{"compound": "TiF2Cl2", "space_group": "Cmmm, No. 65", "system": "biaxially strained by +1% in the (010) plane", "method": "r2SCAN+D3(BJ)", "volume [Å³/atom]": 22.9}